Calculated properties

According to TASK, interstitial O near the interface of SiO2 on Si(111) (2.8 Å into the Si from interface 1, bonded to 2 Si at charge 0) (remark: one site in one model; shallow levels aren't counted) has a stable defect charge state q from VBM to CBM of Si of 0.00 e.